Calculated properties

1. BaMg₅Ge₂ (space group Immm, orthorhombic): r2SCAN, harmonic frequency of the lowest-lying optic mode at the Brillouin-zone centre (r²SCAN, imaginary taken as negative) 76 cm^-1, highest Γ-point phonon frequency without LO-TO splitting (r2SCAN) 318 cm^-1, lowest phonon frequency at cell-doubling wave vectors from r2SCAN (negative values denote imaginary modes) 60 cm^-1, frequency of the most unstable phonon mode from r2SCAN (negative, or 0 if all modes are stable) 0 cm^-1, maximum phonon frequency (r2SCAN) 318 cm^-1, r2SCAN phonon frequency averaged over all modes 167 cm^-1
2. BaCrF₅ (space group P2₁2₁2₁, orthorhombic): r2SCAN+U theoretical density 4.83 g/cc, energy relative to the most stable decomposition products -77 meV/atom
3. Co₃B (101) (space group Pnma, orthorhombic): r²SCAN work function φ 4.48 eV
4. AgSbSe (space group C2/m, monoclinic): r2SCAN+rVV10 total magnetic moment per atom 0.00 μ_B/atom
5. Ba₉Ca₁₇CrO₂₇ (space group Cm, monoclinic): r2SCAN0 calculated VBM–CBM gap 3.01 eV
6. monoclinic AlNbO₄ (401̄) (space group C2/m, monoclinic): r²SCAN surface energy 0.90 J/m²
7. MgRhIn₄ (space group I4/mcm, tetragonal), along: 0 0 1: r2SCAN+rVV10 ideal tensile strength 5.4 GPa, tensile strain at maximum stress 24 %
8. Cs₆MgTe₄ (space group P6₃mc, hexagonal): r2SCAN+rVV10 elastic shear modulus 6 GPa, elastic modulus 16 GPa
9. Ba16Ag8Sc7GaO32 (space group I4/mmm): r²SCAN theoretical density 5.81 g/cc, energy relative to the most stable decomposition products 9 meV/atom, cohesive energy of the solid 5.41 eV per atom
10. fcc Fe (111): r²SCAN surface energy 2.42 J/m²; vs observed: Fe (γ, Fm-3m): mean surface energy = 2.1 J/m² (polycrystal)
11. Pb₃FeSn₁₂Te₁₆ (space group R3m, rhombohedral): r2SCAN+rVV10 atomic volume 31.6 Å3/atom
12. GaPSe₂S₂ (space group P2₁/c, monoclinic): r2SCAN+rVV10 total magnetic moment per atom 0.00 μ_B/atom
13. ZnSiN2 (space group Pmc21), (010) surface: the study of adsorption in HSE06+D4 (starting from r2SCAN's structures) HSE06-D4 adsorption energy of CO -0.60 eV
14. Cu₂MgSiTe₃S (space group Cm, monoclinic): HSE calculated VBM–CBM gap 1.72 eV
15. TeSe₃O (space group P1, triclinic): HSE06 with spin-orbit coupling HSE06 spin splitting at the conduction band minimum 104 meV, HSE06 k-linear spin-splitting coefficient at the CBM 0.75 eV Å, proportion of Rashba-type spin texture at the CB edge calculated with HSE06 68 %, single-axis share of the spin texture at the conduction band minimum in HSE06 83 %, overall weight of one spin axis in the CB-edge spin texture with the HSE06 hybrid functional 79 %, HSE06 VBM valley splitting 0.000 meV
16. Y₂₄Al₇TcO₄₈ (space group P1, triclinic): r²SCAN (remark: the magnetic order is undecided) maximum on-site magnetic moment 0.88 μB, volume magnetization μ0M 0.02 T, FM stabilisation energy against the most favourable competing order 0.0 meV per magnetic atom